Calculated properties

When the Co-doped Σ3 (111)[1-10] coherent twin grain boundary of fcc Cu (dopant on Cu site, 1.51 dopant atoms/nm²) is calculated with LDA + Landauer transport (remark: the same calculation in r2SCAN missed its lab check on pure metals' clean boundaries; the solute hardly binds there; the solute's site lies off the boundary plane; the functionals differ widely on the added resistance; what a magnetic solute adds depends strongly on the functional; may not be converged), the spin-up specific resistance is 0.133 fΩ m² and the AR_↓ is 0.491 fΩ m².